Computed values

DFT-r2SCAN run on AgGaHg₂S₂Se₂ [Fmm2] finished: directional harmonic mean hole mass ⟨1/mh*⟩⁻¹ = 0.540 m_0, maximum phonon frequency at Γ (simulation cell) = 316.7 cm^-1, mixing energy relative to AgHg₂GaSe₄ and AgHg₂GaS₄ in the I4̄2m structure = 5.202 meV/atom
DFT-HSE06 run on Hf₂N₂Ti [R3m] finished: calculated band gap = 0.00 eV
DFT (LDA) run on OSc₃Ta [Pm3̄m] finished: Poisson's ratio (Voigt–Reuss–Hill average) = 0.285, polycrystalline longitudinal sound velocity = 5.581 km s⁻¹, polycrystalline transverse sound velocity = 3.062 km s⁻¹, θD from the mean sound velocity = 402.0 K
DFT-PBEsol run on BaAu2O2 [I41/amd] (remark: without LO-TO splitting) finished: highest phonon wavenumber at q = 0 (without LO–TO splitting) = 543 cm^-1